Task: estimate the rev-vdW-DF2 result for CH2NH2* dissociation into CH2* and NH2* on the Al/Ni-terminated NiAl(110) surface (remark: not checked against measurements).
Answer: ΔE of reaction with adsorbates at infinite separation 0.14 eV

Q: What does r²SCAN+rVV10//rev-vdW-DF2 give for the elementary step CH2CHCH2* + O* → CH2CHCH* + OH* on Ni(111) (remark: not checked against measurements)?
A: The ΔE of reaction with adsorbates at infinite separation is 0.05 eV.

Task: estimate the rev-vdW-DF2 on r²SCAN+rVV10 geometries result for the reaction Al-N + H2O → Al-OH + H-N of one molecule with one Al-N bond in amorphous Al3O3N network (minimum from a search over such bonds) (remark: the same calculation in r2SCAN+rVV10 missed its lab check on reaction energies; a learned potential made the glass; the search is unsure in glasses with a metal; the attacked bond doesn't fully break).
Answer: reaction energy relative to the gas-phase molecule and the pristine glass (negative = exothermic) -0.99 eV

Task: estimate the r²SCAN+rVV10//rev-vdW-DF2 result for the splitting of RuO(OH)* into RuO* and OH* on the RuAl(100) surface with aluminum as the outermost layer (remark: this method puts whole depositions too far uphill).
Answer: ΔE of reaction with adsorbates at infinite separation 0.35 eV

Task: estimate the rev-vdW-DF2 result for the reaction SiHCl3* → SiHCl2* + Cl* on Si-terminated TaSi2(10-12) (remark: not checked against measurements).
Answer: ΔE of reaction with adsorbates at infinite separation -0.98 eV

Task: estimate the rev-vdW-DF2 result for the reaction CCCC* → CCC* + C* on Ni-terminated δ-Ni2Si(100) (axes b < a < c) (remark: not checked against measurements).
Answer: ΔE of reaction with adsorbates at infinite separation 0.84 eV

Q: What does RPBE//rev-vdW-DF2 give for CHCCHC* dissociation to 2 CHC* on Cu(111) (remark: not checked against measurements)?
A: The ΔE of reaction with adsorbates at infinite separation is 0.29 eV.

Task: estimate the rev-vdW-DF2 result for the reaction SiHCH2CHCH2* → SiCH2CHCH2* + H* on Co/Si-terminated CoSi(100) (remark: not checked against measurements).
Answer: ΔE of reaction with adsorbates at infinite separation 0.24 eV

Task: estimate the optB88-vdW//r²SCAN+rVV10 result for the reaction N-H* + AlCl3 → N-AlCl2* + HCl on amorphous Si3N4 with 4.3 NH2 and 4.3 NH per nm² (1.16 nm² cell) (remark: not checked against measurements; its edge-sharing tetrahedra may be unusually reactive; one patch of a glass that a learned potential made; the adsorbed by-product has given its proton to another atom; the slab has a lower form).
Answer: ΔEr for forming the adsorbed products from the non-interacting reactants -1.91 eV and energy of desorption of the volatile product 0.94 eV

Q: What does rev-vdW-DF2 give for the dissociation of adsorbed SiHI into adsorbed SiI and H on the Ni/Si-terminated NiSi(111) surface (remark: not checked against measurements)?
A: The ΔE of reaction with adsorbates at infinite separation is -0.84 eV.

Q: What does r²SCAN+rVV10//rev-vdW-DF2 give for the reaction N(CH3)3* → CH3N(CH2)CH3* + H* on Co(0001) (remark: not checked against measurements)?
A: The ΔE of reaction with adsorbates at infinite separation is -0.14 eV.

Task: estimate the RPBE//rev-vdW-DF2 result for the surface reaction between WBr5* and AlH3* giving AlH3Br* and WBr4* on tungsten (110) (remark: this method puts whole depositions too far uphill).
Answer: ΔE of reaction with adsorbates at infinite separation -1.04 eV